{"compound": "Cs3LaLu2S6", "space_group": "C2/m", "method": "HSE06", "remark": "doubtful: it includes the strain energy of another functional's geometry", "ΔE_mix vs. R-3m CsLuS2 and R-3m CsLaS2 [meV per atom]": 10.22}